Computed values

Q: What does r²SCAN give for BrCeO4Ta [C2/m]?
A: The volume is 18.4 Å³/atom.

Q: What does r²SCAN+U give for BiCoFeO5 [Pbam]?
A: The volume is 11.1 Å³/atom.

Task: estimate the r²SCAN result for AgLa3Pd8 [R3m].
Answer: volume 19.3 Å³/atom

Task: estimate the r²SCAN result for CrIr [Pnma].
Answer: volume 13.6 Å³/atom